Computed values

Within r²SCAN, rhombohedral CuAu4ZnAl2 (R-3m, No. 166) is found to have an interband contribution to ε_2 at 0.5 eV of 13, an interband contribution to ε_2 at 0.75 eV of 20, an interband contribution to ε_2 at 1 eV of 11, an interband contribution to ε_2 at 1.25 eV of 8.8, an interband contribution to ε_2 at 1.5 eV of 11 and an interband contribution to ε_2 at 2 eV of 19.
Within r²SCAN, InSn3 (I4/mmm) is found to have an interband contribution to ε_2 at 3 eV of 7.5 and an interband contribution to ε_2 at 5 eV of 1.2.
tetragonal Hg2UCl5 (I4/mmm, No. 139) was studied in r2SCAN+rVV10, where its interband contribution to ε_2 at 3 eV equals 0.29 and its interband contribution to ε_2 at 5 eV equals 1.3.
Within r²SCAN, triclinic CuPdSe2 (P-1, No. 2) is found to have an interband contribution to ε_2 at 0.5 eV of 29, an interband contribution to ε_2 at 0.75 eV of 19, an interband contribution to ε_2 at 1 eV of 14, an interband contribution to ε_2 at 1.25 eV of 14, an interband contribution to ε_2 at 1.5 eV of 14 and an interband contribution to ε_2 at 2 eV of 14.
tetragonal ZrNiRh2 (P4/mmm, No. 123) was studied in r²SCAN, where its interband contribution to ε_2 at 0.5 eV equals 22, its interband contribution to ε_2 at 0.75 eV equals 35, its interband contribution to ε_2 at 1 eV equals 37, its interband contribution to ε_2 at 1.25 eV equals 35, its interband contribution to ε_2 at 1.5 eV equals 22 and its interband contribution to ε_2 at 2 eV equals 20.
Within r2SCAN+rVV10, monoclinic FrPbSb (C2/m, No. 12) is found to have an interband contribution to ε_2 at 0.5 eV of 0.12, an interband contribution to ε_2 at 0.75 eV of 2.1, an interband contribution to ε_2 at 1 eV of 5.2, an interband contribution to ε_2 at 1.25 eV of 4.4, an interband contribution to ε_2 at 1.5 eV of 4.2 and an interband contribution to ε_2 at 2 eV of 7.0.
tetragonal Rb5PdAuO2 (P4/mmm, No. 123) was studied in r2SCAN+rVV10, where its interband contribution to ε_2 at 0.5 eV equals 2.1, its interband contribution to ε_2 at 0.75 eV equals 0.82, its interband contribution to ε_2 at 1 eV equals 0.54, its interband contribution to ε_2 at 1.25 eV equals 0.72, its interband contribution to ε_2 at 1.5 eV equals 2.8 and its interband contribution to ε_2 at 2 eV equals 2.5.
Within r²SCAN, tetragonal Ca4PdPt (P4/mmm, No. 123) is found to have an interband contribution to ε_2 at 0.5 eV of 17, an interband contribution to ε_2 at 0.75 eV of 27, an interband contribution to ε_2 at 1 eV of 31, an interband contribution to ε_2 at 1.25 eV of 34, an interband contribution to ε_2 at 1.5 eV of 30 and an interband contribution to ε_2 at 2 eV of 14.
Within r²SCAN, tetragonal Sr2NiAsN (P4/mmm, No. 123) is found to have an interband contribution to ε_2 at 3 eV of 6.2 and an interband contribution to ε_2 at 5 eV of 6.6.
Within r²SCAN, monoclinic Ca2MgIr2In3 (Cm, No. 8) is found to have an interband contribution to ε_2 at 0.5 eV of 72, an interband contribution to ε_2 at 0.75 eV of 47, an interband contribution to ε_2 at 1 eV of 27, an interband contribution to ε_2 at 1.25 eV of 21, an interband contribution to ε_2 at 1.5 eV of 18 and an interband contribution to ε_2 at 2 eV of 14.
BaRhZnGa2 (P4/mmm) was studied in r²SCAN, where its interband contribution to ε_2 at 0.5 eV equals 2.2, its interband contribution to ε_2 at 0.75 eV equals 3.2, its interband contribution to ε_2 at 1 eV equals 5.5, its interband contribution to ε_2 at 1.25 eV equals 13, its interband contribution to ε_2 at 1.5 eV equals 16 and its interband contribution to ε_2 at 2 eV equals 18.
tetragonal Sc5AuGa2 (I4/mcm, No. 140) was studied in r²SCAN, where its interband contribution to ε_2 at 0.5 eV equals 69, its interband contribution to ε_2 at 0.75 eV equals 57, its interband contribution to ε_2 at 1 eV equals 41, its interband contribution to ε_2 at 1.25 eV equals 30, its interband contribution to ε_2 at 1.5 eV equals 24 and its interband contribution to ε_2 at 2 eV equals 11.
Within r²SCAN, orthorhombic Ca3Ga3Si2 (Cmcm, No. 63) is found to have an interband contribution to ε_2 at 0.5 eV of 18, an interband contribution to ε_2 at 0.75 eV of 22, an interband contribution to ε_2 at 1 eV of 18, an interband contribution to ε_2 at 1.25 eV of 20, an interband contribution to ε_2 at 1.5 eV of 16 and an interband contribution to ε_2 at 2 eV of 15.
rhombohedral Y8As3PS3 (R-3m, No. 166) was studied in r²SCAN, where its interband contribution to ε_2 at 3 eV equals 6.0 and its interband contribution to ε_2 at 5 eV equals 7.3.
Within r²SCAN, hexagonal V4ZnC2S (P-6m2, No. 187) is found to have an interband contribution to ε_2 at 3 eV of 9.9 and an interband contribution to ε_2 at 5 eV of 13.
hexagonal LaAuGe (P-6m2, No. 187) was studied in r²SCAN, where its interband contribution to ε_2 at 3 eV equals 10 and its interband contribution to ε_2 at 5 eV equals 9.6.
Within r²SCAN, tetragonal Nb14ZnSn (P4/mmm, No. 123) is found to have an interband contribution to ε_2 at 0.5 eV of 91, an interband contribution to ε_2 at 0.75 eV of 52, an interband contribution to ε_2 at 1 eV of 55, an interband contribution to ε_2 at 1.25 eV of 48, an interband contribution to ε_2 at 1.5 eV of 39 and an interband contribution to ε_2 at 2 eV of 26.
tetragonal CaGa3Al4 (P4/mmm, No. 123) was studied in r²SCAN, where its interband contribution to ε_2 at 0.5 eV equals 31, its interband contribution to ε_2 at 0.75 eV equals 21, its interband contribution to ε_2 at 1 eV equals 28, its interband contribution to ε_2 at 1.25 eV equals 32, its interband contribution to ε_2 at 1.5 eV equals 42 and its interband contribution to ε_2 at 2 eV equals 29.
Within r²SCAN, orthorhombic Y3Ga4 (Cmcm, No. 63) is found to have an interband contribution to ε_2 at 0.5 eV of 95, an interband contribution to ε_2 at 0.75 eV of 59, an interband contribution to ε_2 at 1 eV of 30, an interband contribution to ε_2 at 1.25 eV of 26, an interband contribution to ε_2 at 1.5 eV of 18 and an interband contribution to ε_2 at 2 eV of 14.
Sr2Au7Sn (P-4m2) was studied in r²SCAN, where its interband contribution to ε_2 at 3 eV equals 6.9 and its interband contribution to ε_2 at 5 eV equals 5.9.
HfPt6Zn (P4/mmm) was studied in r²SCAN, where its interband contribution to ε_2 at 3 eV equals 22 and its interband contribution to ε_2 at 5 eV equals 10.
Within r²SCAN, ThPb3 (Pm-3m) is found to have an interband contribution to ε_2 at 0.5 eV of 86, an interband contribution to ε_2 at 0.75 eV of 33, an interband contribution to ε_2 at 1 eV of 17, an interband contribution to ε_2 at 1.25 eV of 18, an interband contribution to ε_2 at 1.5 eV of 21 and an interband contribution to ε_2 at 2 eV of 27.
Within r²SCAN, CrAu8 (I4/mmm) is found to have an interband contribution to ε_2 at 0.5 eV of 110, an interband contribution to ε_2 at 0.75 eV of 72, an interband contribution to ε_2 at 1 eV of 29, an interband contribution to ε_2 at 1.25 eV of 20, an interband contribution to ε_2 at 1.5 eV of 15 and an interband contribution to ε_2 at 2 eV of 8.5.
orthorhombic Ca2In3Sn3 (Pmmm, No. 47) was studied in r²SCAN, where its interband contribution to ε_2 at 3 eV equals 6.6 and its interband contribution to ε_2 at 5 eV equals 5.0.